O vacancy near the amorphous Hf0.5Zr0.5O2/amorphous SiO2 interface, z = 0.3 Å into amorphous Hf0.5Zr0.5O2, with z = 0 at interface 1 by r²SCAN (remark: one site in one model; shallow levels aren't counted; a lower structure may be missing) => thermodynamically stable charge state with EF at the valence band maximum of amorphous Hf0.5Zr0.5O2 2 e, stable charge state with the Fermi level at the conduction band minimum of a-Hf0.5Zr0.5O2 0.00 e